cubic ruthenium monosilicide (No. 221) ((110)[1-10] shear loading, all other σij = 0) was studied in DFT-r2SCAN, where its strain energy at 1.4% shear strain equals 1.5 meV per atom, its strain energy at 3.5% shear strain equals 9.3 meV per atom, its strain energy at 7% shear strain equals 37.3 meV per atom and its strain energy at 10.5% shear strain equals 81.7 meV per atom.
hexagonal tungsten monocarbide (No. 187) (structure type WC, tensile axis ∥ [0001], other σij = 0) was studied in DFT-r2SCAN (remark: past the first instability in r2SCAN), where its energy relative to the unstrained structure at 15% tensile strain equals 512.2 meV per atom, its energy relative to the unstrained structure at 17.5% tensile strain equals 663.8 meV per atom, its energy relative to the unstrained structure at 20% tensile strain equals 824.7 meV per atom, its energy relative to the unstrained structure at 22.5% tensile strain equals 991.0 meV per atom, its energy relative to the unstrained structure at 25% tensile strain equals 1159.3 meV per atom and its energy relative to the unstrained structure at 27.5% tensile strain equals 1327.6 meV per atom.
cubic elemental ruthenium (No. 225) ((111)[-1-12] shear loading, all other σij = 0) was studied in DFT-r2SCAN (remark: past the first instability in r2SCAN), where its strain energy at 10.5% shear strain equals 74.5 meV per atom, its strain energy at 14% shear strain equals 134.0 meV per atom, its strain energy at 17.5% shear strain equals 209.0 meV per atom, its strain energy at 21% shear strain equals 296.5 meV per atom, its strain energy at 24.5% shear strain equals 391.7 meV per atom and its strain energy at 26.2% shear strain equals 440.1 meV per atom.
Within DFT-r2SCAN, orthorhombic iridium monosilicide (No. 62) (MnP prototype, b < a < c setting, [001] tensile loading, other stresses relaxed to zero) is found to have an energy relative to the unstrained structure at 1% tensile strain of 0.9 meV per atom, an energy relative to the unstrained structure at 2.5% tensile strain of 5.9 meV per atom, an energy relative to the unstrained structure at 5% tensile strain of 23.0 meV per atom, an energy relative to the unstrained structure at 7.5% tensile strain of 49.9 meV per atom, an energy relative to the unstrained structure at 10% tensile strain of 85.5 meV per atom and an energy relative to the unstrained structure at 12.5% tensile strain of 128.2 meV per atom.
Within DFT-r2SCAN, cubic gallium(III) antimonide (No. 216) ((100) biaxial tension, equal in-plane strains, zero out-of-plane normal stress) is found to have a strain energy Es at biaxial strain ε = 0.8% of 1.0 meV per atom, a strain energy Es at biaxial strain ε = 2% of 6.2 meV per atom, a strain energy Es at biaxial strain ε = 4% of 23.8 meV per atom, a strain energy Es at biaxial strain ε = 6% of 50.9 meV per atom, a strain energy Es at biaxial strain ε = 8% of 85.9 meV per atom and a strain energy Es at biaxial strain ε = 10% of 127.2 meV per atom.
Within DFT-r2SCAN, cubic aluminium arsenide (No. 216) (uniaxial deformation normal to the (111) planes, Poisson effect suppressed) is found to have an energy relative to the unstrained structure at 16.5% tensile strain of 222.6 meV per atom, an energy relative to the unstrained structure at 18% tensile strain of 253.9 meV per atom and an energy relative to the unstrained structure at 21% tensile strain of 313.6 meV per atom.
An ordered alloy with cadmium at a site fraction x = 1/16 on the molybdenum sublattice of molybdenum (No. 229) (Mo15Cd (Pm-3m), neutral cell, [100] uniaxial tension with lateral and shear stresses relaxed) was studied in DFT-r2SCAN, where its energy relative to the unstrained structure at 12.5% tensile strain equals 177.2 meV per atom, its energy relative to the unstrained structure at 13.8% tensile strain equals 203.5 meV per atom and its energy relative to the unstrained structure at 15% tensile strain equals 228.9 meV per atom.
Within DFT-PBEsol, hexagonal cobalt metal (No. 194) (under [2-1-10] uniaxial tensile stress) is found to have an energy relative to the unstrained structure at 8.8% tensile strain of 49.8 meV per atom and an energy relative to the unstrained structure at 10% tensile strain of 59.7 meV per atom.
SiC (F-43m) (in shear on (001) along [110], other stresses relaxed) was studied in DFT-r2SCAN, where its strain energy at 21% shear strain equals 343.7 meV per atom, its strain energy at 24.5% shear strain equals 451.3 meV per atom, its strain energy at 28% shear strain equals 559.5 meV per atom, its strain energy at 28.5% shear strain equals 575.0 meV per atom and its strain energy at 28.9% shear strain equals 585.0 meV per atom.
cubic zinc monoselenide (No. 216) (under [110] uniaxial tensile stress) was studied in DFT-r2SCAN, where its energy relative to the unstrained structure at 1% tensile strain equals 0.6 meV per atom, its energy relative to the unstrained structure at 2.5% tensile strain equals 3.6 meV per atom, its energy relative to the unstrained structure at 5% tensile strain equals 13.6 meV per atom, its energy relative to the unstrained structure at 7.5% tensile strain equals 28.9 meV per atom, its energy relative to the unstrained structure at 10% tensile strain equals 48.7 meV per atom and its energy relative to the unstrained structure at 12.5% tensile strain equals 71.9 meV per atom.